Computed values

At the r²SCAN level, tetragonal GeNb2SiSb2 [P-4m2] shows a resistivity at 300 K of 24 μΩ cm. At the LDA level, hexagonal BaPtS [P63/mmc] (remark: doubtful: it includes the strain energy of another functional's geometry) shows a formation energy of -1.2 eV per atom. According to mBEEF, BaHfRuAs2 [I-4m2] has a volume of 23 Å³ per atom. According to HSE06, cubic Ca3Ag [Pm-3m] (remark: doubtful: it includes the strain energy of another functional's geometry) has a formation energy of 0.0 eV per atom. At the HSE06 level, Sr2NiCuSb2 [P-6m2] shows a formation energy of -0.8 eV per atom. According to MN15-L, Nb3Te2 [I4/mmm] (+2% biaxial strain in the (001) plane, other dimensions held) has a density of states within about 0.2 eV of the Fermi level of 0.506 states/eV per atom. According to TASK, hexagonal BaSrPH [P63mc] has a mean electron effective mass of 1.25 electron masses. At the r2SCAN+D3(BJ) level, AgSe2O5 [C2/c] shows a formation energy of -0.6 eV per atom. At the r²SCAN level, tetragonal ScGaAl2N4 [P-42m] (uniaxial [001] strain of -3%) shows a calculated band gap of 3.5 eV. At the CHGNet 0.3.0 (machine-learned potential) level, monoclinic Ta2Li [P21/m] (at p = 5 GPa) (remark: doubtful: it relaxed to a cell whose proportions differ from the given one's by over 8%) shows a lowest optical phonon at the zone centre (negative if imaginary) of 58.98 cm⁻¹. At the r²SCAN level, tetragonal SbSO [I4/mmm] (uniaxial [110] strain of -1%) shows a lowest optical phonon at the zone centre (negative if imaginary) of -103.4 cm⁻¹. According to r²SCAN, tetragonal InGaB2N4 [I-42m] (biaxially strained by +1.6% in the (110) plane) has a lowest optical phonon at the zone centre (negative if imaginary) of 203.5 cm⁻¹, a mean lattice thermal conductivity at 300 K of 17.15 W/(m K) and a mean lattice thermal conductivity at 300 K with a single isotope of each element of 17.29 W/(m K). At the mBEEF level, LiScAuAl [F-43m] shows a formation energy of -0.8 eV per atom. At the PBEsol level, orthorhombic TiZrW2N4 [Amm2] (with the lattice vectors of TiNbW2N4) (remark: doubtful) shows a resistivity at 300 K of 27 μΩ cm. At the PBEsol level, monoclinic CaH4O2BrCl [Cm] shows a formation energy of -1.5 eV per atom. According to PBEsol+DMFT, T′-La2CuO4 (biaxially strained by +1% in the (001) plane) has a calculated band gap of 0.0 eV.